DFT results

According to ωB97M-V//PBE0-D3(BJ), the gas-phase reaction Ba(EtCp)2 → Ba(EtCp) + EtCp (remark: not checked against measurements) has a bond dissociation enthalpy at 298 K of 381.8 kJ/mol, a Gibbs free energy of reaction at 298 K and 1 bar of 321 kJ/mol, a Gibbs free energy of reaction at 500 K and 1 bar of 277 kJ/mol and a Gibbs free energy of reaction at 700 K and 1 bar of 233 kJ/mol.
According to r2SCAN+rVV10 with spin–orbit coupling, isolated Cl adatom on an unsupported 1T-SnSe<sub>2</sub> monolayer (remark: one charge is never the lowest in HSE06 (negative U); such values missed their lab check) has a trap level E<sub>t</sub> − E<sub>v</sub> (+/0) of 0.62 eV, a trap depth E<sub>c</sub> − E<sub>t</sub> (+/0) of 0.45 eV, a Fermi-level position of the +1/0 charge-state transition, with the vacuum level as zero of -5.67 eV, a trap level E<sub>t</sub> − E<sub>v</sub> (0/-) of 0.90 eV, a trap depth E<sub>c</sub> − E<sub>t</sub> (0/-) of 0.18 eV and a Fermi-level position of the 0/-1 charge-state transition, with the vacuum level as zero of -5.40 eV.
At the LAK + defect scattering theory level, Bi at a substitutional site in Al (aluminum) (Fm-3m) shows a residual resistivity increase per at.% of defects, dilute limit of 1.57 μΩ cm per at.%.
At the ωB97M(2)//PBE0-D3(BJ) level, the gas-phase reaction Hf(CH3O)(MeCp)2(CH3) → Hf(HCHO)(MeCp)2 + CH4 (remark: not checked against measurements) shows an enthalpy of reaction at 298 K of 98.9 kJ/mol.
According to B2GP-PLYP-D3(BJ)//ωB97X-D3(BJ), gaseous Al(OAc)3 (name: tris(acetato)aluminium) (remark: not checked against measurements) has an adiabatic ionization energy (rearranged cation) of 9.67 eV.
At the rev-vdW-DF2 level, CHNH/Mo<sub>5</sub>Si<sub>3</sub>(110) (Si-terminated) (remark: this method missed its lab check) shows a ΔE<sub>f</sub> (vs. CH<sub>4</sub>(g), NH<sub>3</sub>(g), H<sub>2</sub>(g)) of 0.86 eV.
At the RPBE-D3//r2SCAN+rVV10 level, HBr adsorbed on Si(100)-(2×1), with one OH and one H on each dimer, and every OH on the same side of the row (coverage 0.85 per nm², intact) (remark: not checked against measurements; at best metastable, as a reacted form is lower in r2SCAN+rVV10) shows a binding energy to the surface (negative if bound) of -0.42 eV.
According to r2SCAN+rVV10, the etch step (*CH2)(*O)2SiF + H(g) → (*O)2SiF• + *CH3 (H• breaking the Si-C back bond, from the C side; CH2 in place of one of the site's O neighbours) on OH-covered SiO<sub>2</sub> (101) surface (α-cristobalite model) with 4.9 (Si-O)3Si-OH groups per nm² (surface unit cell of 1.63 nm²) (remark: the product probably lies well above its usual form) has a length of the C–H bond formed in the reaction, in the product geometry of 1.10 Å.
According to r2SCAN + transition-state theory with r2SCAN vibrations, the Cu vacancy on Al-terminated C2/m CuAl(110) (ideal cut, lowest-energy termination, cell with β = 125°) (remark: this method missed its lab check on pure metals' adatoms; its lowest form is Al vacancy plus Al on Cu's site; a lower path may exist; a lower form of the defect may exist; may depend on the cell's size; this ideal face wouldn't be stable in equilibrium; the path runs obliquely to this direction) has a lg D<sub>defect</sub> (D in cm²/s, 300 °C, along [1-10]) of -13.7.
At the r2SCAN meta-GGA level, carbon diffusing interstitially in hexagonal Ti (P6<sub>3</sub>/mmc) (at the highest-energy saddle point for 3D diffusion, C coordinated by 6 Ti) shows a net Bader charge of carbon of -2.03 e and a carbon atomic volume V from Bader partitioning of 13.9 Å3.
According to LAK + defect scattering theory, H substituting for Mo in an off-center position in cubic Mo (Im-3m) has a residual resistivity increase per at.% of defects, dilute limit of 6.98 μΩ cm per at.%.
According to r2SCAN + Landauer transport, Mo at the Σ9 (221)[1-10] symmetric tilt grain boundary in fcc Cu (substituting for Cu, 1.3 solute atoms per nm²) (remark: this method missed its lab check on pure metals' clean boundaries; what a magnetic solute adds depends strongly on the functional; the functionals differ on the solute's moment; may not be converged) has an AR_↑ of 1.03 fΩ m² and a spin-down RA product of 1.06 fΩ m².